First-principles data

[vdW-DF2] InMe3 adsorbed on bare IrO2(110), coverage 0.83 per nm², reacted: split into InCH3 (on Ir and O), CH3 (on O) and CH3 (on Ir), 2 In-C bonds opened (remark: the same calculation in r2SCAN+rVV10 missed its lab check; distant slab atoms move, so it may depend on the cell's size; the thin slab distorts): reactive adsorption energy relative to the gas-phase molecule (negative = exothermic) = -4.52 eV
[HSE06-D3//r2SCAN+rVV10] CO adsorbed on bare Si(111), with adatoms and rest atoms (2×2), coverage 0.65 per nm², reacted: its C on 2 Si, inserted into a surface bond, and in the surface 1 Si-Si bond opened (remark: the same calculation in r2SCAN+rVV10 missed its lab check; other products may be lower): reactive adsorption energy relative to the gas-phase molecule (negative = exothermic) = -0.68 eV
[r2SCAN+rVV10] SiH2I2 on unpassivated AlN(10-10), coverage 1.08 per nm², reacted: split into SiH2I (on Al and N) and I (on Al), 1 I-Si bond opened (remark: not checked against measurements; other products may be lower): reactive adsorption energy relative to the gas-phase molecule (negative = exothermic) = -3.90 eV
[ωB97M-V//r2SCAN+rVV10] Ti(NMe2)4 adsorbed on bare rutile TiO2(110), coverage 0.87 per nm², reacted: split into TiC6H18N3 (on O and Ti) and C2H6N (on Ti), 1 Ti-N bond opened (remark: not checked against measurements; depends on the slab's thickness; other products may be lower): reactive adsorption energy relative to the gas-phase molecule (negative = exothermic) = -3.64 eV
[r2SCAN+rVV10] GaEt3 adsorbed on bare GaAs(110), coverage 0.74 per nm², reacted: split into GaC4H10 (on As) and C2H5 (on Ga), 1 Ga-C bond opened (remark: this method missed its lab check; other products may be lower): reactive adsorption energy relative to the gas-phase molecule (negative = exothermic) = -1.73 eV
[ωB97M-V//r2SCAN+rVV10] NF3 adsorbed on hydroxylated monoclinic HfO2(001), with 7.6 bridging OH per nm², coverage 0.95 per nm², reacted: split into NO (with O from the surface, on O) and 3 × F (on Hf), 3 F-N bonds opened (remark: not checked against measurements; other products may be lower): reactive adsorption energy relative to the gas-phase molecule (negative = exothermic) = -5.74 eV
[RPBE-D3//r2SCAN+rVV10] SiH(NMe2)3 adsorbed on bare GaN(10-10), coverage 1.01 per nm², reacted: split into SiC4H13N2 (on Ga and N) and C2H6N (on Ga), 1 Si-N bond opened (remark: not checked against measurements; other products may be lower): reactive adsorption energy relative to the gas-phase molecule (negative = exothermic) = -3.03 eV
[r2SCAN+rVV10] SiMe3Cl adsorbed on hydroxylated monoclinic ZrO2(001), with 7.5 bridging OH per nm², coverage 0.93 per nm², reacted: split into SiC3H9 (on O) and Cl (on Zr), 1 Si-Cl bond opened (remark: not checked against measurements; other products may be lower): reactive adsorption energy relative to the gas-phase molecule (negative = exothermic) = -1.33 eV
[vdW-DF2] O2 adsorbate on the clean (10-10) surface of ruthenium, coverage 1.09 per nm², reacted: split into 2 × O (on Ru), 1 O-O bond opened (remark: the same calculation in r2SCAN+rVV10 missed its lab check; other products may be lower): reactive adsorption energy relative to the gas-phase molecule (negative = exothermic) = -5.49 eV
[HSE06-D3//r2SCAN+rVV10] SiHMe3 adsorbed on hydroxylated wurtzite ZnO(0001), with 5.6 bridging OH per nm², coverage 0.92 per nm², reacted: split into SiC3H9 (on O) and H (on Zn), 1 Si-H bond opened (remark: not checked against measurements; the slab has an unscreened polarization field; other products may be lower): reactive adsorption energy relative to the gas-phase molecule (negative = exothermic) = -1.70 eV
[r2SCAN+rVV10] Zr(NEtMe)4 adsorbed on β-Si3N4(0001) with 6.0 OH and 6.0 NH per nm², coverage 0.67 per nm², reacted: ZrC12H33N4 (with H from the surface, on O) (remark: not checked against measurements; the surface is metastable, as it has a lower form; other products may be lower): reactive adsorption energy relative to the gas-phase molecule (negative = exothermic) = -2.01 eV
[rev-vdW-DF2//r2SCAN+rVV10] acetylacetone (enol) adsorbed on α-cristobalite SiO2(101) with 4.9 Si-H per nm², coverage 0.61 per nm², reacted: C5H9O2 (with H from the surface, on Si) (remark: not checked against measurements; other products may be lower): reactive adsorption energy relative to the gas-phase molecule (negative = exothermic) = -1.27 eV